DFT results

Cs2HfF4Cl2 (C2/m) by LDA => formation energy from the elements -3.16 eV atom⁻¹
strontium gallium aluminum sulfide (SrGaAlS4) (P4/nbm) by PET-OMat-S (machine-learned potential) => C44 18.13 GPa, Poisson's ratio from the Hill-averaged bulk and shear moduli 0.251, longitudinal acoustic velocity (polycrystalline average) 4.451 km s⁻¹, shear sound speed (polycrystalline) 2.568 km s⁻¹, ΘD (elastic) 293.1 K
mercury magnesium telluride (HgMg4Te5) (R3m) by PET-MAD-S 1.6 (machine-learned potential) (remark: without LO-TO splitting) => top zone-centre optical mode 286 cm⁻¹
yttrium scandium titanium oxide (Y2ScTiO6) (R-3) by GW (G0W0 from HSE06) => calculated Eg 2.62 eV
Hg2SiTe4 (Aem2) by PET-MAD-S 1.6 (machine-learned potential) => shear sound speed (polycrystalline) 1.387 km s⁻¹, ΘD (elastic) 143.7 K
Li2MoS4 (Fd-3m) by evGW0@r²SCAN => calculated Eg (direct) 2.197 eV
intermetallic MgScSn6 (P4/mmm) by PET-OMat-S (machine-learned potential) => formation energy from the elements -0.17 eV atom⁻¹
Ac2SiI2 (P-3m1), (0001) plane strained biaxially by +2% by r²SCANh => calculated Eg (direct) 1.071 eV
Sc6TeO12 (R-3), at 4 gigapascals by PBE0 => calculated Eg 6.40 eV
Zn2SnGeP4 (C2), C2 order by PBEsol => mean atomic volume 21.0 Å3/atom
NaGaS2 (I-42d) by TASK => direction-averaged hole mass mh (harmonic mean) 0.825 m_0
NbPd6Cu (Amm2) by PBEsol => mean atomic volume 14.4 Å3/atom
titanium cobalt nickel germanide (TiCoNi2Ge2) (P4mm) by HSE06 (remark: doubtful: the cell is unstable against strain in DFT) => C11 -78.60 GPa, C12 333.0 GPa, C13 102.5 GPa, C33 267.4 GPa, C44 48.60 GPa
Hf2NbSb (Ama2) by LDA => electronic DOS in a window of about ±0.2 eV centered on the Fermi energy 1.187 states/eV per atom
intermetallic Nb5CoZn4 (P4/mmm) by HSE06 => calculated Eg 0.00 eV
strontium palladium oxide (SrPdO3) (P6_3/mmc) by r2SCAN => conduction-band effective mass 0.99 m_0
lanthanum tin lead oxide (La4SnPbO10) (P2/m) by r2SCAN => conduction-band effective mass 0.47 m_0
intermetallic Ca2Au2Cu3 (C2/m), uniaxial strain ε = -1.2% along [001] by r2SCAN => electronic DOS in a window of about ±0.2 eV centered on the Fermi energy 0.300 states/eV per atom, E_strain 0.659 meV/atom, uniaxial stress σ (positive in tension) -0.856 GPa
Sc2Rh4Au2B (I4/mmm) by r2SCAN => electronic DOS in a window of about ±0.2 eV centered on the Fermi energy 0.416 states/eV per atom
half-Heusler BiNiHo by PBEsol+DMFT => largest lasting magnetic moment of any d shell in the paramagnetic regime 0.023 μB, maximum equal-time d-shell moment 0.942 μB
ZnSr2O2I2 (C2/m) by LDA => mean atomic volume 22.9 Å3/atom
rubidium uranium bromide (Rb2UBr6) (Fm-3m), +4.5% biaxial strain in (001), no Poisson relaxation by PBEsol+SOC => magnetic moment per atom 0.18 μB/atom
Ti6MgS2 (P-62m) by PET-OMat-S (machine-learned potential) => bulk modulus B0 117 GPa
SrBi2S4 (R-3m), R-3m order with 40% unlike pairs by rev-vdW-DF2 => mean atomic volume 26.5 Å3/atom